Simulation summary

Formula  System  Method  Remark  lg θeq for molecular adsorption at 400 °C, with no reactions considered
bare TiN(100) surface  MoCl5 adsorbed on a full inhibitor layer of butylamine (bound by BuNH2 → C4H10N* + ½ H2; 5.6 per nm²), less one molecule per cell,, 1.78 nm² surface unit cell, gas-phase pressure of 10 Pa  transition-state theory on optB88-vdW//r2SCAN+rVV10  not checked against measurements; with estimated vibrations  0.0